First-principles data

intermetallic MgSc₃In₂ (space group P3̄m1), (101̄0) slab, film thickness 12.9 Å / DFT-r2SCAN / WF: 3.60 eV
indium aluminum antimonide In₂AlSb₃ (space group Pmmn), (001) slab, film thickness 10.5 Å / DFT-r2SCAN / WF: 4.33 eV
intermetallic VWMoRu (space group F4̄3m), (110) slab, film thickness 10.8 Å / DFT-PBEsol / WF: 4.88 eV
intermetallic Mg₂FeGa₃ (space group P6₃/mmc), (101̄0) slab, film thickness 4.5 Å / DFT-r2SCAN (remark: doubtful) / WF: 3.98 eV
manganese copper germanide Mn₃Cu₄Ge₂, (101̄0)-oriented film, about 12 Å thick, orientation given in the ordered crystal's axes, with gold in place of the outermost copper / DFT-HSE06 / WF: 4.40 eV
intermetallic Ir₈Rh₂Co (space group C2/m), (001) slab, film thickness 5.8 Å / DFT-HSE06 / WF: 4.94 eV
calcium tin selenide CaSn₂Se₃ (space group C2/m), (010) slab, film thickness 6.3 Å / DFT-r2SCAN / WF: 4.76 eV
HfSnSSe3 (space group Pm), sheet, 2 layers / MS-B86bl (remark: doubtful) / WF: 5.94 eV
Gd₂CCl (space group R3̄m), (112̄0) slab, film thickness 7.3 Å / DFT-HSE06 / WF: 2.48 eV
IrBiSe (space group P21/c), (010) surface, 9.5 Å film / DFT-r2SCAN / WF: 4.59 eV
ytterbium copper antimonide YbCuSb₂ (space group P4/nmm), (100) slab, film thickness 12.9 Å / DFT-HSE06 / WF: 4.34 eV
intermetallic ZrPdSn (space group P6₃/mmc), (101̄0) slab, film thickness 12.1 Å / DFT-HSE06 / WF: 4.80 eV